Relaxed structures from a DFT study of Ag on Al's site in Al7BN8 (Cm)

They can include metastable forms and reference structures, such as a clean host or a free molecule. Learned potentials proposed many of the starting structures, and made any amorphous part.

A periodic cell (AgAl41B6N48, charge +1, atomic moments summing to 0.7 μB), relaxed in r2SCAN with forces of up to 0.24 eV/Å left:
96
Lattice="9.7657 0 0.0055 4.8829 -9.1373 0.0027 -0.0177 0 -10.5579" pbc="T T T"
N 12.882 -6.088 -10.531
N 8.024 -3.018 -10.544
Al 9.899 -3.031 -10.533
Al 5.066 -0.015 -10.548
Al 7.353 -4.485 -9.659
N 5.399 -7.594 -9.611
N 10.29 -7.568 -9.618
Al 12.236 -7.564 -9.628
Al 2.491 -4.594 -9.636
N 10.374 -4.587 -9.638
N 5.485 -4.532 -9.635
Al 2.472 -1.505 -9.595
N 5.505 -1.549 -9.623
Al 7.382 -1.548 -9.633
N 10.368 -1.478 -9.618
Ag 7.54 -7.432 -9.512
Al 4.949 -4.59 -7.854
Al 9.834 -4.574 -7.858
Al 9.872 -7.658 -7.791
Al 4.943 -7.622 -7.8
N 12.784 -7.506 -7.791
N 3.032 -4.713 -7.794
N 7.921 -4.499 -7.829
N 7.917 -1.672 -7.792
Al 4.953 -1.532 -7.846
Al 9.833 -1.548 -7.836
N 3.038 -1.425 -7.771
N 7.936 -7.865 -7.534
N 5.535 -6.099 -6.984
N 10.587 -6.101 -7.007
B 12.221 -6.095 -6.984
Al 2.495 -3.071 -6.968
N 5.709 -3.059 -7.012
N 10.42 -3.065 -6.993
B 7.324 -3.029 -6.982
N 0.814 -0.025 -6.988
N 5.555 -0.037 -6.971
Al 7.391 -0.028 -6.964
Al 7.363 -6.089 -6.936
B 2.453 -0.057 -6.903
N 12.746 -6.102 -5.395
N 7.863 -3.047 -5.418
Al 4.876 -6.098 -5.265
Al 5.01 -3.05 -5.254
Al 9.764 -3.052 -5.276
N 2.98 -0.044 -5.335
Al 4.882 -0.022 -5.254
N 8.028 -6.095 -5.237
Al 9.903 -6.095 -5.246
N 3.138 -3.057 -5.247
Al 0.126 -0.013 -5.236
N 8.022 -0.008 -5.245
Al 12.26 -7.654 -4.365
N 5.5 -7.595 -4.356
Al 7.378 -7.593 -4.364
N 10.383 -7.649 -4.36
N 5.496 -4.596 -4.364
Al 7.371 -4.588 -4.391
Al 2.499 -4.545 -4.367
N 10.389 -4.545 -4.362
Al 7.383 -1.496 -4.36
Al 2.487 -1.587 -4.34
N 10.375 -1.562 -4.338
N 5.506 -1.514 -4.345
Al 4.955 -7.614 -2.585
Al 9.845 -7.596 -2.59
N 7.93 -4.652 -2.574
Al 9.851 -4.56 -2.594
Al 4.956 -4.537 -2.591
Al 4.965 -1.533 -2.574
Al 9.841 -1.505 -2.564
N 12.809 -7.737 -2.52
N 7.928 -7.472 -2.537
N 3.046 -4.434 -2.521
N 3.044 -1.654 -2.503
N 7.929 -1.379 -2.514
N 5.702 -6.072 -1.763
B 7.342 -6.034 -1.805
N 5.544 -9.12 -1.706
Al 7.375 -9.11 -1.738
N 10.608 -9.126 -1.744
B 12.23 -9.124 -1.737
N 10.446 -6.082 -1.742
Al 12.284 -6.084 -1.714
B 2.46 -3.036 -1.713
N 5.552 -3.039 -1.707
Al 7.391 -3.026 -1.711
N 10.598 -3.036 -1.728
N 7.887 -5.924 -0.336
N 12.739 -9.114 -0.1
N 2.987 -3.041 -0.111
N 3.219 -0.14 -0.058
Al 5.015 -6.046 -0.011
Al 9.8 -6.049 -0.045
Al 4.886 -3.033 0.003
Al 0.003 -0.002 -0.002

A periodic cell (AgAl41B6N48, charge +1, atomic moments summing to 2.3 μB), relaxed in r2SCAN:
96
Lattice="9.7657 0 0.0055 4.8829 -9.1373 0.0027 -0.0177 0 -10.5579" pbc="T T T"
Al 4.866 -3.037 -10.552
N 12.869 -6.08 -10.538
N 8.019 -3.028 -10.533
Al 9.894 -3.045 -10.53
Al 5.081 -0.019 -10.548
N 5.289 -7.629 -9.631
Ag 7.419 -7.591 -9.591
N 10.347 -7.586 -9.623
Al 12.27 -7.578 -9.635
Al 2.488 -4.597 -9.633
N 10.377 -4.591 -9.627
N 5.486 -4.541 -9.634
Al 7.355 -4.49 -9.63
N 5.507 -1.558 -9.619
Al 7.378 -1.555 -9.628
Al 2.472 -1.514 -9.619
N 10.368 -1.491 -9.628
Al 4.951 -4.584 -7.852
Al 9.837 -4.562 -7.851
Al 4.922 -7.61 -7.812
Al 9.904 -7.635 -7.813
N 12.777 -7.496 -7.778
N 3.038 -4.704 -7.793
N 7.925 -4.465 -7.808
N 7.923 -1.658 -7.788
Al 4.955 -1.521 -7.847
Al 9.839 -1.539 -7.845
N 3.036 -1.406 -7.785
N 7.993 -7.802 -7.502
N 5.539 -6.096 -6.987
N 10.593 -6.083 -6.999
B 12.219 -6.083 -6.977
Al 2.498 -3.059 -6.973
N 5.709 -3.051 -7.01
N 10.425 -3.051 -6.99
B 7.329 -3.023 -6.981
N 0.823 -0.006 -7.002
N 5.558 -0.024 -6.975
Al 7.39 -0.019 -6.962
Al 7.368 -6.059 -6.942
B 2.452 -0.041 -6.935
N 12.748 -6.092 -5.389
N 7.864 -3.039 -5.406
N 2.982 -0.024 -5.358
Al 4.878 -6.091 -5.265
N 3.139 -3.052 -5.254
Al 5.012 -3.044 -5.253
Al 9.764 -3.048 -5.276
Al 4.887 -0.01 -5.261
N 8.023 -6.08 -5.233
Al 9.9 -6.088 -5.243
Al 0.13 -0.005 -5.242
N 8.025 -0.002 -5.244
N 5.502 -7.589 -4.355
Al 7.379 -7.579 -4.362
N 10.382 -7.641 -4.358
Al 12.263 -7.648 -4.361
N 5.499 -4.59 -4.358
Al 7.373 -4.58 -4.376
Al 2.5 -4.538 -4.364
N 10.387 -4.539 -4.356
Al 2.49 -1.581 -4.352
Al 7.382 -1.49 -4.358
N 10.381 -1.555 -4.349
N 5.504 -1.504 -4.349
Al 4.958 -7.622 -2.581
Al 9.846 -7.601 -2.584
Al 9.854 -4.571 -2.583
Al 4.959 -4.542 -2.584
Al 4.961 -1.534 -2.576
Al 9.844 -1.514 -2.575
N 12.813 -7.741 -2.517
N 7.924 -7.477 -2.524
N 7.932 -4.662 -2.549
N 3.047 -4.437 -2.52
N 3.043 -1.66 -2.519
N 7.931 -1.391 -2.517
N 10.608 -9.132 -1.752
B 7.337 -6.055 -1.781
N 5.543 -9.133 -1.711
Al 7.375 -9.133 -1.741
B 12.227 -9.136 -1.74
N 5.707 -6.081 -1.746
N 10.444 -6.09 -1.731
Al 12.278 -6.089 -1.717
B 2.457 -3.046 -1.716
N 5.549 -3.04 -1.705
Al 7.388 -3.03 -1.699
N 10.596 -3.043 -1.727
N 7.934 -5.877 -0.307
N 2.985 -3.053 -0.114
N 3.235 -0.162 -0.075
N 7.841 -0.004 -0.118
Al 4.992 -6.057 -0.001
Al 9.823 -6.074 -0.014
Al 9.737 -0.026 -0.011

A periodic cell (AgAl41B6N48, charge +3, atomic moments summing to 0.8 μB), relaxed in r2SCAN with forces of up to 0.42 eV/Å left:
96
Lattice="9.7657 0 0.0055 4.8829 -9.1373 0.0027 -0.0177 0 -10.5579" pbc="T T T"
Al 10.005 -6.147 -10.465
N 8.008 -3.107 -10.542
Al 9.888 -3.085 -10.546
N 5.122 -7.697 -9.656
N 10.577 -7.675 -9.684
Al 12.441 -7.646 -9.699
Al 2.458 -1.574 -9.677
Al 7.351 -1.572 -9.663
Al 2.527 -4.614 -9.638
N 5.526 -4.593 -9.648
N 10.42 -4.577 -9.591
N 5.469 -1.595 -9.63
N 10.357 -1.53 -9.649
N 8.334 -6.081 -9.489
Al 7.35 -4.398 -9.448
Ag 7.183 -7.974 -9.297
N 8.442 -6.666 -8.314
Al 10.187 -7.511 -7.924
Al 4.949 -4.564 -7.863
Al 4.937 -1.489 -7.857
Al 9.783 -1.549 -7.886
Al 4.87 -7.607 -7.812
N 12.753 -7.473 -7.759
N 3.064 -4.694 -7.8
Al 9.842 -4.486 -7.82
N 7.887 -1.573 -7.81
N 2.983 -1.394 -7.768
N 7.911 -4.19 -7.681
N 10.359 -9.077 -7.02
Al 12.224 -9.126 -6.964
N 5.573 -6.103 -7.026
N 10.647 -5.991 -6.979
B 12.247 -6.035 -6.96
Al 7.369 -5.805 -6.957
Al 2.487 -3.104 -6.962
N 5.671 -3.01 -7.011
N 10.427 -2.995 -6.967
B 7.324 -2.942 -6.954
N 0.838 -0.037 -7.007
B 2.285 -0.439 -6.781
N 12.749 -6.084 -5.396
N 7.844 -2.993 -5.37
N 2.935 -0.073 -5.448
Al 4.871 -6.091 -5.288
N 8.009 -6.097 -5.298
Al 9.888 -6.083 -5.261
Al 4.986 -3.04 -5.26
Al 9.741 -3.032 -5.26
Al 4.86 -0.005 -5.296
N 7.975 0.001 -5.252
N 3.114 -3.066 -5.25
Al 0.064 -0.018 -5.228
Al 7.334 -7.613 -4.479
N 5.475 -7.601 -4.388
N 10.336 -7.639 -4.375
Al 12.226 -7.641 -4.376
Al 2.465 -4.55 -4.369
N 5.495 -4.598 -4.382
Al 7.366 -4.565 -4.418
N 5.456 -1.491 -4.371
N 10.346 -4.545 -4.349
Al 2.466 -1.619 -4.325
Al 7.334 -1.48 -4.346
N 10.367 -1.547 -4.347
Al 4.904 -7.676 -2.615
Al 9.825 -7.619 -2.595
N 7.87 -7.468 -2.598
N 7.877 -4.778 -2.559
Al 9.824 -4.609 -2.577
Al 4.913 -4.547 -2.618
Al 4.936 -1.555 -2.59
Al 9.812 -1.547 -2.583
N 12.773 -7.756 -2.54
N 3.01 -4.464 -2.537
N 3.023 -1.685 -2.522
N 7.898 -1.44 -2.528
B 7.197 -6.124 -2.235
N 5.743 -6.12 -1.806
Al 2.466 -0.02 -1.755
N 5.684 -0.021 -1.779
N 10.372 -6.115 -1.686
Al 12.242 -6.113 -1.73
B 2.438 -3.083 -1.732
N 5.525 -3.074 -1.729
Al 7.354 -3.084 -1.705
N 10.567 -3.077 -1.739
B 7.315 -0.059 -1.746
N 0.643 -0.021 -1.744
N 7.844 -0.093 -0.196
N 2.991 -3.093 -0.133
N 3.224 -0.18 -0.095
Al 9.705 -0.097 -0.059
Al 5.012 -6.099 -0.029
N 12.912 -6.076 -0.023
Al 4.885 -3.077 -0.014
Al 5.106 -0.034 -0.002

A periodic cell (AgAl41B6N48, charge -2), relaxed in r2SCAN with forces of up to 0.30 eV/Å left:
96
Lattice="9.7657 0 0.0055 4.8829 -9.1373 0.0027 -0.0177 0 -10.5579" pbc="T T T"
Al 5.018 -6.095 -10.544
N 12.894 -6.082 -10.536
Al 4.873 -3.04 -10.547
N 8.015 -3.043 -10.533
Al 9.892 -3.046 -10.524
N 3.15 -0.023 -10.541
Al 5.007 -0.006 -10.543
N 5.602 -7.637 -9.874
N 10.334 -7.585 -9.678
Al 7.391 -7.653 -9.633
Al 12.223 -7.559 -9.64
Al 2.49 -4.602 -9.635
N 10.375 -4.596 -9.635
N 5.481 -4.533 -9.641
Al 7.36 -4.537 -9.64
Al 2.495 -1.492 -9.636
N 5.515 -1.544 -9.644
Al 7.39 -1.547 -9.639
N 10.38 -1.505 -9.637
Al 9.799 -4.537 -7.86
Al 4.978 -1.52 -7.86
Ag 4.707 -7.823 -7.84
N 7.966 -7.761 -7.788
Al 9.91 -7.619 -7.848
N 12.371 -7.393 -7.785
N 3.012 -4.677 -7.802
Al 4.944 -4.598 -7.847
N 7.912 -4.433 -7.812
N 7.917 -1.652 -7.793
Al 9.85 -1.504 -7.842
N 3.095 -1.442 -7.819
Al 12.267 -9.102 -6.983
Al 7.374 -6.119 -6.981
B 12.111 -6.074 -7.007
N 10.493 -6.022 -6.974
N 10.416 -3.056 -6.999
Al 2.492 -3.041 -6.99
N 5.708 -3.031 -7.018
B 7.327 -3.048 -7.01
B 2.503 -0.048 -6.971
N 5.533 -0.029 -6.97
N 5.597 -5.962 -6.916
N 1.004 -0.227 -6.881
N 12.725 -6.082 -5.377
N 7.867 -3.052 -5.397
Al 4.874 -6.093 -5.298
N 3.133 -3.041 -5.256
Al 5.015 -3.047 -5.267
Al 9.768 -3.045 -5.284
Al 0.15 -0.001 -5.272
N 3.041 -0.007 -5.336
Al 4.907 -0.004 -5.259
N 8.018 -6.095 -5.23
Al 9.875 -6.081 -5.23
N 8.025 -0.002 -5.247
Al 7.38 -7.589 -4.362
Al 12.275 -7.639 -4.364
Al 7.359 -4.604 -4.375
Al 2.5 -4.535 -4.368
Al 2.492 -1.554 -4.363
Al 7.392 -1.497 -4.369
N 5.499 -7.59 -4.347
N 10.397 -7.632 -4.343
N 5.483 -4.578 -4.338
N 10.384 -4.533 -4.341
N 10.376 -1.565 -4.332
N 5.516 -1.51 -4.345
Al 4.974 -7.626 -2.57
Al 9.843 -7.601 -2.574
Al 9.841 -4.572 -2.575
Al 4.958 -4.544 -2.576
Al 4.962 -1.534 -2.578
Al 9.839 -1.525 -2.575
N 12.816 -7.738 -2.512
N 7.927 -7.489 -2.509
N 7.928 -4.68 -2.525
N 3.042 -4.437 -2.517
N 3.047 -1.655 -2.517
N 7.926 -1.402 -2.516
N 5.716 -6.064 -1.763
N 10.599 -9.135 -1.741
B 12.231 -9.134 -1.708
B 7.341 -6.08 -1.711
N 10.436 -6.085 -1.722
Al 12.278 -6.089 -1.699
N 10.597 -3.051 -1.723
B 2.465 -3.047 -1.712
N 5.549 -3.037 -1.705
Al 7.388 -3.043 -1.698
N 0.665 -0.025 -1.747
Al 2.499 -0.002 -1.691
N 12.753 -9.13 -0.12
N 7.889 -6.064 -0.133
N 2.992 -3.048 -0.121
Al 4.904 -9.125 -0.003
Al 9.765 -6.081 -0.006

A periodic cell (AgAl41B6N48), relaxed in r2SCAN with forces of up to 0.27 eV/Å left:
96
Lattice="9.7657 0 0.0055 4.8829 -9.1373 0.0027 -0.0177 0 -10.5579" pbc="T T T"
Al 4.988 -6.094 -10.533
N 12.881 -6.076 -10.545
Al 9.885 -3.056 -10.533
Al 4.866 -3.047 -10.544
N 8.007 -3.047 -10.526
N 3.13 -0.016 -10.534
Al 4.994 -0.011 -10.543
N 5.513 -7.684 -9.785
N 10.327 -7.59 -9.656
Al 12.194 -7.556 -9.706
Al 7.374 -1.547 -9.651
Al 7.366 -7.669 -9.627
Al 2.473 -4.596 -9.645
N 10.357 -4.601 -9.629
N 5.472 -4.55 -9.622
Al 7.352 -4.538 -9.635
Al 2.497 -1.499 -9.642
N 5.501 -1.548 -9.637
N 10.381 -1.51 -9.644
Al 9.835 -7.604 -7.859
Al 9.804 -4.539 -7.855
Al 4.982 -1.515 -7.859
Al 9.857 -1.543 -7.872
Ag 4.733 -7.794 -7.752
N 7.927 -7.751 -7.784
N 12.522 -7.321 -7.848
N 3.006 -4.669 -7.799
Al 4.924 -4.582 -7.846
N 7.896 -4.431 -7.786
N 7.937 -1.604 -7.812
N 3.092 -1.421 -7.802
N 10.418 -9.122 -6.989
Al 12.239 -9.126 -6.979
Al 7.374 -6.116 -6.957
N 10.517 -6.048 -6.992
B 12.139 -6.023 -7.007
B 7.325 -3.077 -6.974
Al 2.503 -3.032 -6.976
N 5.715 -3.04 -7.006
N 10.426 -3.044 -6.991
B 2.545 -0.04 -6.972
N 5.555 -5.989 -6.882
N 1.01 -0.136 -6.942
N 12.724 -6.071 -5.384
N 7.868 -3.045 -5.4
N 3.033 -0.004 -5.359
Al 9.789 -9.128 -5.256
N 12.931 -9.117 -5.275
N 3.142 -3.039 -5.251
Al 9.767 -3.047 -5.276
Al 5.053 -9.129 -5.231
Al 4.86 -6.07 -5.227
N 8.02 -6.09 -5.231
Al 9.884 -6.082 -5.232
Al 5.019 -3.04 -5.247
Al 12.268 -7.631 -4.364
Al 7.373 -4.6 -4.354
Al 2.491 -4.523 -4.36
Al 2.512 -1.554 -4.355
N 10.391 -1.556 -4.355
N 5.52 -1.491 -4.353
Al 7.396 -1.484 -4.374
N 5.506 -7.58 -4.338
Al 7.39 -7.581 -4.348
N 10.394 -7.631 -4.344
N 5.496 -4.57 -4.322
N 10.377 -4.533 -4.343
Al 4.963 -7.629 -2.564
Al 9.842 -7.601 -2.569
Al 9.836 -4.576 -2.571
Al 4.956 -4.545 -2.557
Al 4.968 -1.535 -2.576
Al 9.845 -1.526 -2.584
N 12.808 -7.737 -2.519
N 7.926 -7.489 -2.504
N 7.923 -4.692 -2.51
N 3.04 -4.435 -2.518
N 3.051 -1.654 -2.515
N 7.93 -1.399 -2.527
N 10.596 -9.136 -1.738
B 12.222 -9.135 -1.724
N 5.707 -6.085 -1.735
B 7.334 -6.095 -1.707
N 10.426 -6.086 -1.711
Al 12.266 -6.081 -1.71
B 2.462 -3.047 -1.718
N 5.549 -3.038 -1.697
Al 7.388 -3.045 -1.697
N 10.594 -3.048 -1.729
N 0.666 -0.021 -1.744
Al 2.504 -0.006 -1.697
N 12.742 -9.133 -0.126
N 7.853 -6.091 -0.108
N 2.987 -3.05 -0.118
Al 9.743 -6.087 -0.002
Al 9.76 -0.032 -0.03

A periodic cell (AgAl41B6N48, atomic moments summing to 1.5 μB), relaxed in r2SCAN with forces of up to 0.33 eV/Å left:
96
Lattice="9.7657 0 0.0055 4.8829 -9.1373 0.0027 -0.0177 0 -10.5579" pbc="T T T"
Al 4.999 -6.071 -10.55
N 12.89 -6.087 -10.532
N 8.014 -3.041 -10.531
Al 9.89 -3.05 -10.532
N 3.144 -0.022 -10.543
Al 5.008 -0.013 -10.545
N 5.586 -7.65 -9.81
N 10.324 -7.587 -9.653
Al 12.194 -7.559 -9.673
Al 7.429 -7.657 -9.643
Al 2.478 -4.597 -9.645
N 10.365 -4.596 -9.631
N 5.482 -4.537 -9.636
Al 7.363 -4.532 -9.643
Al 2.5 -1.499 -9.641
N 5.507 -1.549 -9.639
Al 7.38 -1.549 -9.644
N 10.381 -1.504 -9.632
Al 4.917 -4.552 -7.87
Al 9.807 -4.548 -7.856
Al 9.848 -1.559 -7.854
Al 4.976 -1.517 -7.861
N 7.929 -7.76 -7.79
Ag 4.791 -7.749 -7.825
Al 9.848 -7.616 -7.848
N 12.499 -7.381 -7.795
N 3.006 -4.683 -7.801
N 7.902 -4.431 -7.798
N 7.929 -1.619 -7.803
N 3.086 -1.431 -7.809
Al 12.237 -9.125 -6.969
Al 7.401 -6.112 -6.981
N 10.511 -6.051 -6.99
B 12.13 -6.053 -7.004
B 7.328 -3.064 -6.985
N 10.422 -3.064 -6.987
Al 2.496 -3.043 -6.978
N 5.713 -3.04 -7.012
B 2.519 -0.061 -6.976
N 5.525 -0.005 -6.984
N 5.567 -5.962 -6.925
N 0.982 -0.183 -6.933
N 12.724 -6.081 -5.386
N 7.866 -3.049 -5.399
N 3.021 -0.013 -5.362
N 12.92 -9.128 -5.261
Al 9.765 -3.052 -5.274
N 3.139 -3.049 -5.253
Al 5.016 -3.041 -5.255
Al 4.898 -0.002 -5.26
Al 4.852 -6.085 -5.247
N 8.01 -6.093 -5.242
Al 9.879 -6.085 -5.234
Al 0.154 -0.013 -5.243
N 5.501 -7.591 -4.359
Al 7.386 -7.588 -4.359
Al 12.263 -7.638 -4.363
Al 7.373 -4.602 -4.362
Al 2.491 -4.534 -4.361
Al 2.505 -1.563 -4.358
N 5.518 -1.5 -4.351
Al 7.394 -1.489 -4.368
N 10.386 -7.636 -4.347
N 5.495 -4.583 -4.346
N 10.377 -4.54 -4.342
N 10.387 -1.565 -4.34
Al 4.965 -7.628 -2.578
Al 9.845 -7.602 -2.572
Al 9.841 -4.577 -2.571
Al 4.959 -4.548 -2.574
Al 4.968 -1.533 -2.579
Al 9.847 -1.523 -2.573
N 12.813 -7.739 -2.518
N 7.929 -7.49 -2.512
N 7.926 -4.689 -2.518
N 3.045 -4.439 -2.518
N 3.051 -1.656 -2.518
N 7.933 -1.396 -2.518
N 10.604 -9.135 -1.736
B 12.229 -9.133 -1.72
N 5.714 -6.085 -1.746
B 7.344 -6.089 -1.717
N 10.435 -6.089 -1.713
Al 12.275 -6.088 -1.705
B 2.466 -3.05 -1.717
N 5.552 -3.041 -1.71
Al 7.391 -3.043 -1.699
N 10.598 -3.049 -1.726
N 0.672 -0.009 -1.734
Al 2.512 -0.006 -1.703
N 12.754 -9.125 -0.109
N 7.873 -6.079 -0.125
N 2.99 -3.05 -0.121
Al 9.76 -6.079 -0.005
Al 4.887 -3.039 0.002
Al 9.771 -0.029 -0.018

A periodic cell (AgAl41B6N48, charge +2, atomic moments summing to 1.5 μB), relaxed in r2SCAN with forces of up to 0.18 eV/Å left:
96
Lattice="9.7657 0 0.0055 4.8829 -9.1373 0.0027 -0.0177 0 -10.5579" pbc="T T T"
Al 5.003 -0.017 -10.55
N 12.885 -6.086 -10.536
Al 9.887 -3.054 -10.54
N 8.012 -3.044 -10.53
N 3.132 -0.014 -10.54
N 5.538 -7.648 -9.827
Al 7.427 -7.655 -9.656
Al 12.199 -7.573 -9.716
Al 7.363 -1.557 -9.651
N 10.333 -7.592 -9.64
Al 2.476 -4.595 -9.649
N 10.364 -4.597 -9.631
N 5.481 -4.539 -9.636
Al 7.364 -4.531 -9.648
N 5.489 -1.55 -9.635
Al 2.494 -1.497 -9.648
N 10.376 -1.501 -9.635
Ag 4.887 -7.665 -7.858
Al 9.831 -7.63 -7.853
Al 9.831 -4.553 -7.862
Al 4.922 -4.534 -7.88
Al 9.814 -1.586 -7.882
Al 4.973 -1.517 -7.862
N 7.9 -7.757 -7.788
N 12.568 -7.394 -7.791
N 3.018 -4.68 -7.793
N 7.909 -4.444 -7.793
N 7.919 -1.631 -7.808
N 3.068 -1.403 -7.794
N 10.416 -9.135 -6.985
Al 7.415 -6.1 -6.966
N 10.563 -6.082 -7.002
B 12.196 -6.016 -6.969
B 7.329 -3.077 -6.969
N 10.422 -3.056 -6.987
Al 2.496 -3.035 -6.969
N 5.712 -3.046 -7.007
B 2.536 -0.047 -6.968
Al 7.359 -0.04 -6.956
N 5.565 -5.957 -6.905
N 0.957 -0.185 -6.915
N 12.731 -6.075 -5.392
N 7.862 -3.052 -5.404
N 3.015 -0.006 -5.383
N 12.913 -9.131 -5.259
Al 9.76 -3.05 -5.27
N 3.14 -3.042 -5.253
Al 4.901 -0.004 -5.251
Al 4.852 -6.082 -5.21
N 8.025 -6.097 -5.246
Al 9.898 -6.092 -5.224
Al 5.013 -3.044 -5.247
Al 0.127 -0.009 -5.199
N 5.503 -7.589 -4.353
Al 12.258 -7.642 -4.358
Al 7.382 -4.604 -4.355
Al 2.489 -4.519 -4.353
N 10.378 -4.539 -4.351
Al 2.509 -1.561 -4.352
N 5.513 -1.501 -4.355
Al 7.387 -1.499 -4.358
Al 7.392 -7.585 -4.35
N 10.387 -7.64 -4.348
N 5.504 -4.585 -4.346
N 10.389 -1.561 -4.348
Al 4.96 -7.626 -2.569
Al 9.843 -7.602 -2.57
Al 9.843 -4.58 -2.571
Al 4.958 -4.541 -2.575
Al 4.965 -1.536 -2.578
Al 9.845 -1.529 -2.574
N 12.809 -7.739 -2.52
N 7.927 -7.487 -2.511
N 7.928 -4.699 -2.516
N 3.046 -4.435 -2.518
N 3.049 -1.652 -2.517
N 7.931 -1.395 -2.519
N 5.713 -6.084 -1.75
N 10.598 -9.136 -1.739
B 7.347 -6.096 -1.728
N 10.432 -6.091 -1.71
Al 12.27 -6.081 -1.714
B 2.462 -3.046 -1.721
N 5.553 -3.041 -1.709
Al 7.391 -3.048 -1.701
N 10.597 -3.049 -1.731
N 0.667 -0.01 -1.733
Al 2.509 -0.005 -1.707
B 7.335 -0.002 -1.743
N 7.864 -6.088 -0.119
N 2.985 -3.049 -0.116
N 7.854 0.001 -0.116
Al 9.763 -6.079 -0.006
Al 5.001 -6.043 -0.017
Al 4.882 -3.038 -0.004
Al 9.739 -0.058 -0.038

A periodic cell (AgAl41B6N48, charge -4), relaxed in r2SCAN with forces of up to 0.29 eV/Å left:
96
Lattice="9.7657 0 0.0055 4.8829 -9.1373 0.0027 -0.0177 0 -10.5579" pbc="T T T"
Al 9.872 -9.133 -10.534
Al 5 -6.119 -10.54
N 12.876 -6.079 -10.519
Al 9.893 -3.051 -10.539
N 3.132 -0.036 -10.523
N 5.585 -7.658 -9.854
N 10.326 -7.58 -9.657
N 5.485 -4.549 -9.659
Al 7.369 -4.546 -9.703
N 5.517 -1.542 -9.661
Al 7.396 -1.548 -9.701
Al 7.374 -7.671 -9.605
Al 12.215 -7.553 -9.612
Al 2.494 -4.593 -9.628
N 10.38 -4.594 -9.628
Al 2.5 -1.511 -9.628
N 10.386 -1.519 -9.629
Al 4.949 -4.601 -7.862
N 7.915 -4.454 -7.882
Al 9.798 -4.533 -7.853
N 7.918 -1.642 -7.863
Al 4.979 -1.527 -7.876
Ag 4.713 -7.824 -7.807
N 7.962 -7.765 -7.761
Al 9.905 -7.625 -7.831
N 12.373 -7.405 -7.758
N 3.015 -4.682 -7.797
N 3.097 -1.454 -7.815
Al 9.849 -1.519 -7.835
B 7.337 -3.055 -7.079
N 5.691 -3.038 -7.061
Al 7.386 -6.089 -6.964
B 12.118 -6.088 -6.983
N 10.49 -6.028 -6.967
N 10.413 -3.062 -6.967
Al 2.49 -3.047 -6.968
N 5.536 -0.043 -6.971
Al 7.392 0.001 -6.972
N 5.604 -5.953 -6.915
N 1.01 -0.237 -6.874
B 2.51 -0.046 -6.943
N 7.841 -3.06 -5.602
N 12.744 -6.095 -5.375
Al 4.903 -6.084 -5.284
Al 5.054 -3.054 -5.275
Al 0.151 -0.013 -5.262
N 3.059 -0.005 -5.335
N 8.017 -6.059 -5.204
Al 9.872 -6.084 -5.218
N 3.156 -3.047 -5.248
Al 9.713 -3.049 -5.218
N 8.026 -0.053 -5.223
Al 4.934 -0.025 -5.246
Al 12.284 -7.665 -4.352
Al 2.516 -4.543 -4.353
N 5.501 -7.596 -4.344
Al 7.386 -7.575 -4.346
N 10.4 -7.64 -4.339
N 5.514 -4.577 -4.336
N 10.414 -4.56 -4.344
Al 7.436 -4.479 -4.289
Al 2.512 -1.557 -4.346
Al 7.467 -1.638 -4.28
N 5.546 -1.524 -4.342
N 10.412 -1.548 -4.335
Al 4.955 -7.658 -2.563
Al 9.825 -7.581 -2.566
Al 5.004 -4.562 -2.571
Al 9.742 -4.5 -2.602
Al 9.738 -1.605 -2.603
Al 5.011 -1.529 -2.571
N 12.804 -7.668 -2.504
N 7.918 -7.57 -2.5
N 3.076 -4.43 -2.507
N 3.082 -1.673 -2.503
N 7.867 -4.912 -2.416
N 7.863 -1.177 -2.406
Al 7.485 -3.046 -1.902
N 0.643 -0.078 -1.756
N 10.565 -9.089 -1.718
B 12.22 -9.06 -1.68
B 7.332 -6.162 -1.683
N 5.682 -6.121 -1.741
N 10.415 -6.045 -1.731
Al 12.259 -6.048 -1.695
B 2.491 -3.052 -1.714
N 10.651 -3.058 -1.7
N 5.598 -3.044 -1.722
Al 2.482 -0.053 -1.689
N 12.75 -9.082 -0.076
N 7.884 -6.126 -0.089
N 3.028 -3.054 -0.105
N 8.039 -3.048 -0.055
Al 9.76 -6.08 -0.009
Al 4.929 -3.047 -0.016
Al 0.016 -0.004 -0.013
